Computed values

[r2SCAN+rVV10//rev-vdW-DF2] the reaction SiH3CH3* → CH3* + SiH3* on Co/Si-terminated CoSi(100) precovered with 3.4 CH2CHCH2 per nm², 1.17 nm² cell (remark: not checked against measurements; the layer rearranges into a higher form than its reference, and a lower one may exist; the slab's lower magnetic state isn't used): reaction energy E_rxn, non-interacting separate adsorbates = 0.21 eV
[optB88-vdW//rev-vdW-DF2] reaction Al(CH3O)* → Al* + CH3O* on Al-terminated D023-ZrAl3(110) (remark: this method puts whole depositions too far uphill): reaction energy E_rxn, non-interacting separate adsorbates = -0.46 eV
[r2SCAN+rVV10//rev-vdW-DF2] reaction Al(hfac)I2* → Al(hfac)I* + I* on Al/Cu-terminated θ-CuAl2(101), hfac: hexafluoroacetylacetonate (remark: this method puts whole depositions too far uphill): reaction energy E_rxn, non-interacting separate adsorbates = -0.84 eV
[rev-vdW-DF2//r2SCAN+rVV10] clean (111) surface of Pt, reaction SiHMe3 → SiMe3* + H* (dissociative adsorption), 1.07 nm² cell (remark: not checked against measurements; its electronic state is in doubt): E(product) − E(separated reactants) = -1.91 eV, best-site reaction energy, separated reactants to product (best of the sites found) = -2.01 eV
[optB88-vdW//rev-vdW-DF2] adsorbed Ni(CH2CHCH2)2 + adsorbed H → adsorbed Ni(CH2CHCH2) + adsorbed CH3CHCH2 on Al-terminated NiAl(100) (remark: this method puts whole depositions too far uphill): reaction energy E_rxn, non-interacting separate adsorbates = -0.80 eV
[r2SCAN+rVV10] amorphous-phase MgSiO3, reaction Mg-O + NH3 → Mg-NH2 + H-O of one molecule with one Mg-O bond, at one 1.96 Å bond picked as typical, with the attacked Mg bonded to 4 O, and the leaving O to 1 Si and 3 Mg at angles of 90°, 95° and 156° to the bond (remark: this method missed its lab check on reaction energies; a learned potential made the glass; other bonds change too; the search is unsure in glasses with a metal; the attacked bond doesn't fully break): ΔE_r with respect to the isolated gas molecule and the empty glass host (exothermic if < 0) = 1.32 eV
[rev-vdW-DF2 on r2SCAN+rVV10 geometries] hydrogenated amorphous silicon carbide (SiC:H) with 42% H (modelled as Si40C44H60), reaction Si-H + CH3OH → Si-OCH3 + H2 of one molecule with one Si-H bond, at one 1.48 Å bond picked as typical, with the attacked Si bonded to 1 H and 3 C, and the leaving H to 1 Si (remark: the same calculation in r2SCAN+rVV10 missed its lab check on reaction energies; the glass is a bond-switching model): energy of reaction (referenced to the free gas and pristine glass, with the byproduct desorbed to the gas phase, negative when favorable) = 0.14 eV
[r2SCAN+rVV10] MgF2 surface with (110) orientation, ligand transfer F* + Al(CH3)3 → CH3* + AlF(CH3)2, which hands CH3 to a top Mg atom (originally bonded to 5 F; already with 1 CH3 in place of as many F), 1.58 nm² cell (remark: not checked against measurements; the product has a lower form): reaction energy ΔE = E(separated products) − E(separated reactants) = 2.04 eV
[r2SCAN+rVV10] amorphous SiOCN with 11 at.% H (Si40O40N18C10H14 model), reaction Si-N + H2S → Si-SH + H-N of one molecule with one Si-N bond, at one 1.75 Å bond picked for a low product, with the attacked Si bonded to 2 O and 2 N, and the leaving N to 3 Si at angles of 125° and 126° to the bond (remark: this method missed its lab check on reaction energies; the glass is a bond-switching model): ΔE_r with respect to the isolated gas molecule and the empty glass host (exothermic if < 0) = -0.75 eV
[RPBE//r2SCAN+rVV10] dimerized Si(100)-(2×1) with one terminal Si-H bond per dimer atom, etch step (*Si)2(*SiH)SiH + F2(g) → (*Si)2SiHF + *SiHF (F2 breaking the Si-Si dimer bond; biaxially strained by +2%), 1.23 nm² cell (remark: not checked against measurements): energy change on forming the product from the separated reactants = -7.03 eV, energy change on forming the product from the separated reactants at the most favourable site identified = -7.07 eV
[optB88-vdW//rev-vdW-DF2] the reaction CH3OH* → CH3* + OH* on Ru(10-15) precovered with 5.9 C2H5 per nm², 1.35 nm² cell (remark: not checked against measurements; the layer rearranges into a higher form than its reference, and a lower one may exist; the layer rearranges into a lower form than its reference; the layer has a lower arrangement that the search missed; the search may have missed a lower arrangement of the layer): reaction energy E_rxn, non-interacting separate adsorbates = -0.42 eV
[rev-vdW-DF2] elementary step Si2H6(ads) → SiH3SiH2(ads) + H(ads) on PF3-precovered (2.9 nm⁻²) δ-Ni2Si(100) with Ni termination, indexed in the b < a < c setting, 1.05 nm² cell (remark: not checked against measurements; the layer rearranges into a higher form than its reference, and a lower one may exist; it may split as it lands): reaction energy E_rxn, non-interacting separate adsorbates = -0.17 eV